DFT results

When tetragonal CoPtNi$_3$ in I4mm is calculated with DFT (PBEsol), the C13 is 198.4 GPa, the C33 is 290.9 GPa, the C44 is 143.5 GPa, the largest atomic spin magnetic moment is 1.789 Bohr magnetons, the ν (Hill average) is 0.311 and the polycrystalline longitudinal elastic wave velocity v$_l$ is 5.514 km s⁻¹.
We ran DFT (PBEsol) on tetragonal WFe$_2$Al in P4/mmm and found that its C13 is 197.6 GPa, its C33 is 340.5 GPa, its C44 is 149.5 GPa, its ν (Hill average) is 0.297, its polycrystalline longitudinal elastic wave velocity v$_l$ is 6.028 km s⁻¹ and its isotropic aggregate V$_S$ is 3.241 km s⁻¹.
We ran DFT (r2SCAN) on tetragonal VCo$_4$Ga$_3$ in I4/mmm and found that its C13 is 150.9 GPa, its C33 is 285.3 GPa, its C44 is 124.9 GPa, its largest atomic spin magnetic moment is 0.814 Bohr magnetons, its ν (Hill average) is 0.285 and its polycrystalline longitudinal elastic wave velocity v$_l$ is 6.090 km s⁻¹.
We ran DFT (PBEsol) on Li4BaAs2 in R-3m and found that its C13 is 11.91 GPa, its C33 is 85.80 GPa, its C44 is 23.68 GPa, its ν (Hill average) is 0.185, its polycrystalline longitudinal elastic wave velocity v$_l$ is 4.560 km s⁻¹ and its isotropic aggregate V$_S$ is 2.835 km s⁻¹.
When ScMnRuSi2 in I-4m2 is calculated with DFT (PBEsol), the C13 is 120.0 GPa, the C33 is 271.2 GPa, the C44 is 75.18 GPa, the largest atomic spin magnetic moment is 2.456 Bohr magnetons, the ν (Hill average) is 0.311 and the polycrystalline longitudinal elastic wave velocity v$_l$ is 6.700 km s⁻¹.
We ran DFT (r2SCAN) on trigonal CoPt$_2$Ni$_3$ in P3m1 and found that its C13 is 124.8 GPa, its C33 is 357.7 GPa, its C44 is 72.72 GPa, its largest atomic spin magnetic moment is 2.078 Bohr magnetons, its ν (Hill average) is 0.310 and its polycrystalline longitudinal elastic wave velocity v$_l$ is 5.008 km s⁻¹.
We ran DFT (PBEsol) on rhombohedral La$_2$PtPd in R-3m and found that its C13 is 64.97 GPa, its C33 is 95.05 GPa, its C44 is 36.56 GPa, its ν (Hill average) is 0.353, its polycrystalline longitudinal elastic wave velocity v$_l$ is 3.428 km s⁻¹ and its isotropic aggregate V$_S$ is 1.634 km s⁻¹.
We ran DFT (LDA) on tetragonal SrCa$_2$Al in P4/mmm and found that its C13 is 22.02 GPa, its C33 is 34.14 GPa, its C44 is 18.31 GPa, its ν (Hill average) is 0.272, its polycrystalline longitudinal elastic wave velocity v$_l$ is 4.252 km s⁻¹ and its isotropic aggregate V$_S$ is 2.379 km s⁻¹.
When tetragonal K$_2$MgSnTe$_4$ in I-42m is calculated with SOGGA, the C13 is 9.48 GPa, the C33 is 52.07 GPa, the C44 is 11.21 GPa, the ν (Hill average) is 0.243, the polycrystalline longitudinal elastic wave velocity v$_l$ is 2.780 km s⁻¹ and the isotropic aggregate V$_S$ is 1.619 km s⁻¹.
We ran DFT (PBEsol) on tetragonal MgAgZn$_2$ in I-4m2 and found that its C13 is 75.20 GPa, its C33 is 85.05 GPa, its C44 is 37.09 GPa, its ν (Hill average) is 0.386, its polycrystalline longitudinal elastic wave velocity v$_l$ is 3.909 km s⁻¹ and its isotropic aggregate V$_S$ is 1.687 km s⁻¹.
When SrMnNiGe2 in I-4m2 is calculated with DFT (PBEsol), the C13 is 54.37 GPa, the C33 is 113.1 GPa, the C44 is 50.90 GPa, the largest atomic spin magnetic moment is 2.788 Bohr magnetons, the ν (Hill average) is 0.254 and the polycrystalline longitudinal elastic wave velocity v$_l$ is 4.524 km s⁻¹.
We ran DFT (PBEsol) on tetragonal Ba$_2$CaRuO$_6$ in I4/m (remark: not the ground state) and found that its C13 is 76.10 GPa, its C33 is 216.2 GPa, its C44 is 20.09 GPa, its largest atomic spin magnetic moment is 1.005 Bohr magnetons and its ν (Hill average) is 0.349.